Crystal	Symmetry	System	Method	Remark	Result
InGaZnO<sub>4</sub> in a low-density amorphous state at 4.75 g/cm³	-	H atom (of a hydroxyl; nearest O at 0.976 and 3.00 Å; its O has Zn at 1.98 Å (which has 4 O), Zn at 2.10 Å (3 O), In at 2.44 Å (5 O); H at 1.71 Å) at two interstitial H from a split H2 (charge 0; as one H on metal and a hydroxyl; the metals nearest to either H are In at 1.7 Å, Zn at 2.4 Å, Zn at 2.4 Å, In at 2.8 Å and Zn at 3.4 Å)	HSE06 on r²SCAN geometries	such values missed their lab check, which had only other elements; a learned potential made the glass; the structure isn't a minimum in HSE06	electric quadrupole coupling constant C_Q of the ²H nucleus 0.271 MHz; quadrupolar asymmetry parameter η<sub>Q</sub> 0.04
one adsorbed In atom on an Mo(211) substrate	-	-	transition-state theory on r²SCAN+rVV10	this method missed its lab check on barriers; the program warned about an electronic state; the slab's magnetism may be an artefact; the prefactor is assumed, and may be tenfold off	Γ<sub>ex</sub> per path for adatom exchange with a surface atom at 25 °C 1.4e-17 s⁻¹; Γ<sub>ex</sub> per path for adatom exchange with a surface atom at 100 °C 9.9e-12 s⁻¹; Γ<sub>ex</sub> per path for adatom exchange with a surface atom at 250 °C 4.6e-05 s⁻¹; Γ<sub>ex</sub> per path for adatom exchange with a surface atom at 400 °C 0.23 s⁻¹
reconstructed clean monoclinic HfO<sub>2</sub>(001) in which each replaced O then gave way to 2 F, at 0.9 per nm²	-	recoil ejection of HfF from the surface, kick along the outward normal to the group HfF as a whole with ligands that it shared with its neighbours, which has 6 Hf-O and 1 F-Hf bonds to the surface and whose Hf lies 1.42 Å below the highest atom, 1.06 nm² cell at 0 K, one trajectory after a recoil of 23.85 eV	r²SCAN molecular dynamics	-	ΔE<sub>pot</sub> at 100.01 fs 14.22 eV; ΔE<sub>pot</sub> at 122.41 fs 14.39 eV; ΔE<sub>pot</sub> at 149.62 fs 15.33 eV; ΔE<sub>pot</sub> at 179.3 fs 15.16 eV; ΔE<sub>pot</sub> at 211.15 fs 15.70 eV; ΔE<sub>pot</sub> at 259.93 fs 18.00 eV
α-cristobalite SiO<sub>2</sub>(101) surface with 4.9 single silanol groups per nm²	-	B atom (in a molecule with no bond to the surface; bonded to 3 O) of intact adsorbed B(OMe)3, coverage 0.61 per nm²	PBEsol ΔSCF on r²SCAN+rVV10 geometries	its lab check passed, but had no case like this	B 1s binding energy (referenced to the vacuum level of the adsorbate-free surface, calibrated to one measured line) 198.60 eV
β-Ga2O3 (C2/m) with Re on 8.33% of the Ga sites (3.2×10²¹ cm⁻³)	-	periodic array of neutral dopants, site beside 6 O, at the undoped r2SCAN lattice, no spin-orbit coupling	HSE06 on r²SCAN geometries	not checked against measurements	total magnetization per dopant atom 2 μB; local magnetic moment of Re 1.65 μB; magnetic moment μ<sub>NN</sub> on the neighbors of Re 0.11 μB
4H-carborundum	P6<sub>3</sub>mc	Er-for-Si substitution, 4H polytype, quasi-cubic (k) Si site, charge +1, 2 unpaired electrons	DFT-r2SCAN	rough, as its electronic state depends on the k-points	d<sub>NN</sub>(Er–C) 2.19 Å; Er–C distance (2nd to 3rd nearest C atoms) 2.22 Å; Er–C distance (4th nearest C atom) 2.24 Å
rhombohedral perovskite lanthanum aluminium oxide	-	N-for-O substitution next to a vacant O site, charge -1, atom: N with 2 Al at 1.89 to 1.91 Å and 4 La at 2.51 to 2.71 Å, part of the defect	HSE06 ΔSCF on r²SCAN geometries	such values missed their lab check	N 1s XPS chemical shift vs. N on the O site (q = -1) 0.09 eV
a-In–Ga–Zn–O with cation ratio In:Ga:Zn = 1:3:2	-	O atom (bonded to 1 In, 2 Ga and 1 Zn; 2.81 Å from the defect) at an O vacancy holding one H (charge -1; as H on metal; the missing O was bonded to 2 Ga and 1 Zn; nearest metals Ga at 1.6 Å, Zn at 1.7 Å, Ga at 1.9 Å, Ga at 2.9 Å and Zn at 3.4 Å)	HSE06 on r²SCAN geometries	such values missed their lab check; a learned potential made the glass; it may ionize in a larger cell; metals trap two of the electrons, and in HSE06 such forms are almost never as stable as charge +1	¹⁷O C_Q 1.69 MHz
one adsorbed Au atom on an Ir(100) substrate	-	-	transition-state theory on PBEsol with r²SCAN+rVV10's prefactor	the same calculation in r2SCAN+rVV10 missed its lab check on barriers	hopping rate per path in the easiest direction at 25 °C 21 s⁻¹; hopping rate per path in the easiest direction at 100 °C 3300 s⁻¹; hopping rate per path in the easiest direction at 250 °C 1.1e+06 s⁻¹; hopping rate per path in the easiest direction at 400 °C 2.6e+07 s⁻¹
SiHMe3 adsorbed on fluorinated wurtzite ZnO(10-10), with 11.9 F per nm²	-	coverage 0.75 per nm², intact	r²SCAN+rVV10	the surface is metastable, as it has a lower form	length of the shortest adsorbate-to-surface H-Zn bond 1.88 Å; largest change in Si-H bond length on adsorption 0.056 Å; largest change in Si-C bond length on adsorption -0.012 Å
reaction 3 Zr(CH3O)(MeCp)2(CH3)(g) + 2 SiCl4(g) → ZrSi2(s) + 2 ZrCl4(g) + 6 cyclo[C(CH2)CHCHCHCH](g) + 3/2 C2H2(g) + 3 CO(g) + 21/2 H2(g)	-	-	r²SCAN+rVV10//rev-vdW-DF2	this method missed its lab check, putting depositions too far uphill	electronic reaction energy ΔE<sub>r</sub> 24.11 eV; reaction free energy ΔG(T = 200 °C, p<sub>i</sub> = 1 bar for each gas) 9.30 eV; reaction free energy ΔG(T = 300 °C, p<sub>i</sub> = 1 bar for each gas) 6.79 eV; reaction free energy ΔG(T = 400 °C, p<sub>i</sub> = 1 bar for each gas) 4.26 eV
bare AlN(10-10) surface	-	ordered monolayer of the alcohol C12H26O (R-OH → RO* + H*, R = dodecyl, H* on a surface anion), 3.24 molecules per nm², 1 per cell	optB88-vdW on rev-vdW-DF2 geometries	this kind of calculation missed its lab check; such changes were mostly too negative	coating-induced work function change Δφ from the vacuum level shift under flat-band conditions -0.01 eV